First-principles data

| formula | case | method | remark | ΔE$_{rxn}$ (to separated products) [eV] | desorption energy of the volatile product [eV] | ΔE$_{des}$ of the volatile product from its most stable adsorbed configuration located [eV] |
|---|---|---|---|---|---|---|
| RuAl(110) with 1.0 fluorine atoms per square nanometre on the terrace | etch step *RuF2 + *F → RuF3(g) (the Ru is an adatom, and takes F from the terrace), cell area 1.00 nm² | RPBE//r2SCAN+rVV10 | not checked against measurements; a structure isn't fully relaxed; its electronic state is in doubt; r2SCAN+rVV10's magnetism here may be an artefact; the open-shell product is less sure | 3.90 | 3.12 | 3.95 |